Computed values

kotulskite (palladium monotelluride) (P6$_{3}$/mmc) (+1% biaxial strain in the (0001) plane) was studied in PET-OMat-S (machine-learned potential), where its lowest zone-center optical phonon frequency (negative if imaginary) equals 60.46 cm⁻¹.

trigonal HfPtSSe$_{3}$ (P3m1) (at 3 GPa) was studied in rVV10, where its lowest zone-center optical phonon frequency (negative if imaginary) equals 33.72 cm⁻¹.

Within PET-OMAD-S (machine-learned potential), Ti2MoAl5 (Pmmm) is found to have a lowest zone-center optical phonon frequency (negative if imaginary) of 156.9 cm⁻¹.

Ba2Rh2Si3Ge3 (C2) (-0.75% uniaxial strain along [001]) was studied in r2SCAN meta-GGA, where its lowest zone-center optical phonon frequency (negative if imaginary) equals 80.00 cm⁻¹.